DFT results

a-Ta2O5 surface with an areal OH density of 4.7 × 10¹⁴ cm⁻², reaction O-TaCl4* + H2O → O-TaCl3(OH)* + HCl (co-reactant's ligand exchange; following O-H* + TaCl5 → O-TaCl4* + HCl; the grafted Ta is bonded to one O of the surface; one surface proton has also moved), calculated in a cell of 1.27 square nanometers by transition-state theory on r²SCAN+rVV10 (remark: this method missed its lab check on barriers; one patch of a glass that a learned potential made; the barrier may be largely the molecule's release from another site; the products lie above the transition state; the reference surface relaxed to a lower form) => log10 reaction rate (s⁻¹ per free site, from the gas, 1 Torr, 200 °C) 1.9, log10 reaction rate (s⁻¹ per free site, from the gas, 1 Torr, 300 °C) 1.9, log10 reaction rate (s⁻¹ per free site, from the gas, 1 Torr, 400 °C) 1.9, lg(k/s⁻¹) for passage over the barrier from the adsorbed state at 100 °C 0.0, lg(k/s⁻¹) for passage over the barrier from the adsorbed state at 200 °C 2.5, lg(k/s⁻¹) for passage over the barrier from the adsorbed state at 300 °C 4.2
4H-SiC (P63mc) with Be on 6.25% of the C sites (3.0×10²¹ cm⁻³), periodic array of neutral dopants, site beside 4 Si (quasi-cubic), at the undoped r2SCAN lattice, site symmetry 3m, no spin-orbit coupling by DFT-r2SCAN (remark: not checked against measurements; another form is close in energy, and other methods may prefer it; the valence band edge is ill-defined) => theoretical band center of the lowest spin-majority impurity band in the band gap, measured from the valence band maximum 0.07 eV, theoretical bottom of the lowest majority-spin dopant-induced band in the gap, with respect to the VBM -0.66 eV, theoretical upper edge of the lowest majority-spin in-gap impurity band above the VBM 0.88 eV, degree of filling of the lowest majority-spin impurity band in the forbidden gap 100 %, PDOS weight on Be of the lowest majority-spin in-gap impurity state 24 %, Be-neighbor weight of the lowest impurity band in the majority-spin gap 32 %